Calculated properties

the intermediate in the aqueous cleavage of the Si-O bond of Si((CH2)3NH2)(OH)2-OSiH3 (a cluster model of a low-k film or a silane's monolayer) by H3PO4 (3 further explicit waters, etchant at 1 mol/L, associative path; at this point: adduct) was studied in ωB97M-V/SMD//B3LYP-D4, where its Si-O Wiberg bond order (bond to the leaving group) equals 0.57, its partial charge on the central Si from IAO population analysis equals 1.76 e and its partial charge on the leaving oxygen from intrinsic atomic orbital analysis equals -1.04 e.